r2SCAN+D3(BJ) gives a (100) slab of MgSiO3 (approximately 12 Å thick, indexed in the unit cell of the ordered structure) a conduction band minimum below the vacuum level of 2.76 eV.
DFT-PBEsol predicts that the (11-20) GeC5 surface (No. 156) (d_slab = 8.3 Å) has a conduction band minimum below the vacuum level of 4.44 eV.
DFT-PBEsol gives the (110) surface of diaspore (HAlO2) (Pnma) (6.9 Å film) a conduction band minimum below the vacuum level of 2.87 eV.
DFT (LDA) predicts that the (100) LiP5 surface (No. 33) (d_slab = 10.5 Å) has a conduction band minimum below the vacuum level of 4.16 eV.
DFT-r2SCAN gives a sheet of beta-GaS (P63/mmc) (4 layers) a conduction band minimum below the vacuum level of 3.93 eV.
revPBE+D3(BJ) predicts that the (0001) K3P surface (No. 194) (d_slab = 10.1 Å) has a conduction band minimum below the vacuum level of 1.61 eV.
DFT-PBE predicts that the (11-20) BiAs surface (No. 160) (d_slab = 12.6 Å) has a conduction band minimum below the vacuum level of 4.40 eV.
PBEsol0 gives the (11-20) AuYS2 surface (No. 156) (d_slab = 11.0 Å) a conduction band minimum below the vacuum level of 2.76 eV.
PBE0@PBE predicts that a two-dimensional crystal of HfS3 (No. 11) (1 ML) has a conduction band minimum below the vacuum level of 4.12 eV.
WC predicts that a (010) slab of InGaN2 (thickness ≈ 12 Å, indices referred to the ordered cell, Y substituted for the outermost In) has a conduction band minimum below the vacuum level of 2.23 eV.
DFT (LDA) predicts that the (11-20) In3NAs2 surface (No. 156) (d_slab = 6.0 Å) has a conduction band minimum below the vacuum level of 4.76 eV.
HSE06@PBE gives the (101) CdIn2Se4 surface (No. 121) (d_slab = 15.5 Å) a conduction band minimum below the vacuum level of 4.65 eV.
DFT (LDA) gives the (11-20) AlGaO3 surface (No. 161) (d_slab = 9.7 Å) a conduction band minimum below the vacuum level of 4.99 eV.
HSEsol predicts that the (11-20) CsKPtCl3Br3 surface (No. 160) (d_slab = 15.0 Å) has a conduction band minimum below the vacuum level of 4.76 eV.
DFT-PBEsol predicts that the (001) Sr2PdO3 surface (No. 71) (d_slab = 12.7 Å) has a conduction band minimum below the vacuum level of 2.55 eV.
HSE06@PBE gives a sheet of W2MoS6 (Cm) (1 layer) a conduction band minimum below the vacuum level of 3.51 eV.